First-principles data

1. the aqueous cleavage of the Ga-N bond of Ga(OH)F(H2O)-NHGa(OH)2(H2O) (a cluster model of GaN) by F⁻, 3 further explicit waters, etchant at 1 mol/L, a path on which the metal first binds the new group: ωB97M-V/C-PCM//B3LYP-D4 (remark: this method missed its lab check; the change with temperature is unreliable; the metal has fewer neighbors than in many solids, so may react far more easily than its film; the metal may hold too few waters; ωB97M-V's barriers on metals are below measured ones; forms with a further bridge, which can be much lower, were left out) log10 of the Eyring rate constant per bond (s⁻¹) at 80 °C and 1 M etchant 7.0
2. Ge (Fd-3m), substitutional Cr on the Ge site at the 30° Shockley partial dislocation, Burgers vector 1/6⟨112⟩, line along ⟨110⟩, glide plane (111), core structure: glide set, with its core atoms paired along the line, one defect per 16.1 Å of line: DFT (r2SCAN) nearest-neighbour distance of Cr in the bulk, charge state -1 2.43 angstrom, net charge on the chromium atom from Löwdin population analysis, for the bulk defect with total charge -1 0.81 e, Hirshfeld-projected atomic moment of chromium in the bulk for defect charge -1 3.24 μB
3. α-quartz GeO2, vacant Ge site (VGe), spin state with total moment 0 μB for defect charge -2 and 1 μB for defect charge -3, metastable form of the defect at charge -2: DD-r2SCAN (remark: a lower electronic state was found; one charge is never the lowest (negative U); an unsure charge correction; such values missed their lab check) E_abs for electron photoemission to the conduction band from q = -3 (vertical) 7.52 eV, classical (Franck-Condon) emission energy for radiative hole capture at charge -3 0.30 eV
4. Ag at the coincidence interface of Mo(110) with O-terminated α-quartz SiO2(0001), one solute atom per 1.19 nm², matched at 17:6 surface cells, rotated by 4.7°, SiO2 strained by -0.9% and -4.3%: DFT-PBEsol (remark: the same calculation in r2SCAN missed its lab check; an idealized interface, with no sites tried inside the SiO2; the partner has distorted; the conductor would break within itself first; the fracture surfaces are metastable; the bare oxygen-rich face may have a lower form) change in ideal work of separation per segregant atom, Rice-Wang thermodynamic model, segregant on the Mo fracture surface (negative if embrittling) -1.40 eV
5. Re at an Ir site in a-Ir45Ta55, averaged over sites: PBEsol on r2SCAN geometries (remark: not checked against measurements; a learned potential made the glass; only 2 sites gave a value; sites were chosen for an easy hop of the host's atom) dopant–vacancy pair binding energy, adjacent Ir vacancy, positive if attractive -0.05 eV, vacancy-mediated migration barrier into an adjacent Ir vacancy 1.09 eV
6. bare wurtzite ZnO(10-10) surface, surface Zn atom (bonded to H and 2 O; 0.3 Å above the adsorbate-free surface's top heavy atom) beside reacted Si2H6 (split into H4Si2 (on O and Zn) and 2 × H (on Zn)), θ = 0.75 nm⁻²: PBEsol ΔSCF on r2SCAN+rVV10 geometries (remark: its lab check passed, but had no case like this; its calibration, in a metal, may not carry over; other products may be lower) Zn 2p3/2 BE (vs. E_vac of the adsorbate-free surface, one-point calibration to experiment) 1026.50 eV
7. hydroxylated monoclinic HfO2(001), with 7.6 bridging OH per nm², then modified (OH replaced by Cl: 0.9 per nm²), recoil ejection of Cl from the surface, momentum imparted along the outward normal to the topmost atom, Cl, held to the surface by 2 Cl-Hf bonds, 1.06 nm² surface cell at 0 K: PBEsol on r2SCAN geometries (remark: not checked against measurements) ΔE for removal of neutral Cl to infinity (all atoms frozen) 5.50 eV
8. the reaction Mo(CH3NCH2)(N(CH3)2)* → Mo(N(CH3)2)* + CH3NCH2* on Mo/Si-terminated tetragonal MoSi2(110): RPBE//rev-vdW-DF2 (remark: this method puts whole depositions too far uphill) reaction energy relative to isolated adsorbed species, without coadsorbate interactions 0.32 eV
9. aqueous-phase [Ga(C6H19N4)(OH)(H2O)2]3+, octahedral, singlet, ligand bound by 3 amine N, protonated at amine N; ligand, in any protonation state: triethylenetetramine: ωB97M-V/SMD//B3LYP-D4 with 12 explicit outer waters total intrinsic atomic orbital (IAO) charge on the outer waters 0.47 e
10. GaN(0001) with 3 Cl per 4 outermost Ga atoms, etch step *GaCl2 + HCl(g) → *GaCl2-Cl + H (on 1 N), where Cl is shared with Ga and Ga (HCl splitting its H-Cl bond), surface area of 1.05 nm² per cell: r2SCAN+rVV10 (remark: the polar slab has an unscreened field) zero-point correction to the adsorption energy before reaction 0.03 eV, ZPE correction to the reaction energy (separated reactants → product) 0.15 eV
11. single Fe adatom on monolayer MoTe2: rev-vdW-DF2 (remark: the same calculation in r2SCAN+rVV10 missed its lab check on metal adatoms) adatom binding energy relative to the free atom (negative = bound) -1.835 eV
12. the first transition state in the aqueous cleavage of the W-O bond of WO2(OH)-OWO2OH (a cluster model of WO3) by oxalic acid, 3 further explicit waters, etchant at 1 mol/L, a path on which the metal first binds the new group; at this point: W-O forms: ωB97M-V/SMD//B3LYP-D4 Wiberg bond order (WBO) of the tungsten–oxygen bond to the leaving group 0.83, IAO partial charge of the central W 2.12 e, IAO charge q(O) of the leaving atom -0.80 e, W-O WBO (bond being formed) 0.05
13. dissociation of adsorbed CF3CO into adsorbed CF2CO and F on Rh(100): rev-vdW-DF2 transition-state C–F bond length for the bond being broken 1.99 angstrom, magnitude of the imaginary frequency at the transition state in the rigid-slab approximation 321 cm^-1, net atomic Bader charges summed over the adsorbate in the transition state -0.94 e, ZPE correction to Ea,fwd -0.05 eV
14. tetragonal (P42/nmc) Hf0.75Zr0.25O2 with Gd on 6.25% of the cation sites and compensating vacancies on 1.56% of the O sites, stress-free, one quasi-random Hf23Zr7Gd2O63 cell: hybrid DFT (HSE06) (remark: the same calculation in r2SCAN+rVV10 missed its lab check) εr^S (static, mean) 62.1, smallest principal static relative permittivity, strain-clamped 20.9, median principal value of the static relative permittivity tensor, constant strain 60.6, largest principal static dielectric constant at fixed strain 104.7
15. amorphous Ga-Zn oxide (Ga:Zn = 2:1), Ga atom (bonded to 4 O; 2.96 Å from the defect) at interstitial H (charge -1; as a hydroxyl; nearest metals Ga at 2.5 Å, Zn at 2.6 Å, Ga at 2.7 Å, Zn at 2.7 Å and Zn at 2.9 Å): DFT (r2SCAN) (remark: not checked against measurements; a learned potential made the glass; metals trap two of the electrons; includes a lasting rearrangement of the glass; without the cell's charged background, about 0.2 eV higher per unit of positive charge; with the core hole its sign may differ) initial-state gallium 1s core-electron binding energy minus its mean value in the film without defects -0.22 eV, defect-induced initial-state shift in the Ga 1s binding energy of the same atom 0.04 eV
16. transition state (TS) of the gas-phase silylation Sn(N(CH3)2)4 + Si2H6 → Sn(N(CH3)2)3(SiH3) + SiH3N(CH3)2, singlet pathway: ωB97X-D3(BJ) unsigned imaginary frequency νi 257 cm^-1, d(Sn–Si) of the additional bond between the reactants 3.22 angstrom, Mayer bond order of the additional Sn–Si bond between the two reactants 0.14, Hirshfeld partial charge summed over the first reactant's atoms 0.22 e
17. first TS of Mo-O cleavage (MoO3 cluster model MoO2(OH)-OMoO2OH, etching species F⁻, aqueous), no further explicit waters, etchant at 1 mol/L, a path on which the metal first binds the new group; at this point: Mo-F forms and H transfer: B3LYP-D4/C-PCM length of the Mo–O bond to the leaving group 1.901 angstrom, imag. freq. (abs. value) 492 cm^-1, forming Mo–F bond distance 2.415 angstrom, attack angle relative to the bond to the leaving group 80 deg
18. amorphous indium-zinc oxide (2:1 In:Zn), In atom (with a share of the trapped electrons; neighbours O at 2.06, 2.14 and 2.16 Å; nearest metal Zn at 2.99 Å; 1.23 Å from the defect) at an O vacancy (charge 0; the missing O was bonded to 3 In and 1 Zn; nearest metals In at 1.2 Å, In at 2.2 Å, In at 2.4 Å, Zn at 2.6 Å and In at 3.6 Å): HSE06 ΔSCF on r2SCAN geometries (remark: not checked against measurements; a learned potential made the glass; it may ionize in a larger cell) In 3d core-level binding energy shift relative to the In average in the defect-free film -0.59 eV
19. a single Hf adatom on monolayer WSe2: transition-state theory on HSE06//r2SCAN+rVV10 with r2SCAN+rVV10's prefactor (remark: the same calculation in r2SCAN+rVV10 missed its lab check on barriers; the adatom is metastable, as it's lower once it enters or rearranges the surface) hopping rate per path in the easiest direction at 25 °C 1100 s⁻¹, hopping rate per path in the easiest direction at 100 °C 96000 s⁻¹, hopping rate per path in the easiest direction at 250 °C 1.6e+07 s⁻¹, hopping rate per path in the easiest direction at 400 °C 2.8e+08 s⁻¹
20. the reaction HCOOH* → HCOO* + H* on Ru(0001) precovered with 5.9 CH3 per nm², 1.02 nm² cell: rev-vdW-DF2 (remark: this method missed its lab check on clean surfaces' barriers) energy barrier for the surface reaction from the adsorbed initial state 0.14 eV, reverse activation energy relative to the separately adsorbed products 1.45 eV, ΔETS relative to the clean surface (gas-phase reference for both) -0.04 eV
21. zinc-blende InP (F-43m), P on In's site next to Se on P's site, charge +1, C3v symmetry, local vibrational mode: the 2nd highest of 5: DFT (r2SCAN) (remark: may lie within the host's longitudinal optical band) proportion of the vibrational mode's kinetic energy localised on the phosphorus of the defect 0.23, maximum single-atom fractional contribution to the kinetic energy of the mode among the 3 phosphorus atoms 2.27 Å from the defect's phosphorus atom 0.21, E_kin(atom)/E_kin(mode) for P at 2.27 Å from the defect P (rank 2 of 3 such atoms, largest share first) 0.19, mode kinetic energy fraction on the 3rd largest contributor of the 3 P neighbours 2.27 Å from the defect's P 0.18, tilt of the defect P atom's oscillation direction away from ⟨111⟩ 3 deg
22. reaction Ni(Me-amd)2* → Ni(CH3NC(CH3)NCH2)(Me-amd)* + H* on Al/Ni-terminated NiAl(110) precovered with 12.2 Al per nm², 1.64 nm² cell, Me-amd: N,N'-dimethylacetamidinate: rev-vdW-DF2 (remark: this method missed its lab check on clean surfaces' barriers; the surface itself rearranges) ETS − E(gas-phase reactant) -3.06 eV
23. α-Al2O3 (R-3c), Rh incorporated on the Al sublattice (RhAl), charge -2, spin 1, about C3 symmetry, nucleus: Al with 6 O at 1.81 to 2.08 Å, 2.75 Å from the atom with the most spin, mean of 3 alike: hybrid DFT (HSE06) ²⁷Al CQ -3.16 MHz, η_EFG 0.38, ∫(ρ↑ − ρ↓) dV over the atom's Voronoi cell -0.002 electrons, s contribution to the site's PAW-sphere spin magnetisation -0.001 electrons, Np↑ − Np↓ in the atom's PAW sphere -0.001 electrons
24. GaAs, Co in an interstitial position (Co(i)), charge +1, spin 1, about Td symmetry, nucleus: Ga with 4 As at 2.41 to 2.49 Å and 1 Co at 2.57 Å, 2.57 Å from the atom with the most spin, mean of 4 alike: hybrid DFT (HSE06) (remark: the isotropic part lacks core polarization) isotropic hyperfine parameter a(⁶⁹Ga) -0.10 MHz, dipolar hyperfine coupling T(⁶⁹Ga) (A∥ = A_iso + 2T) -0.95 MHz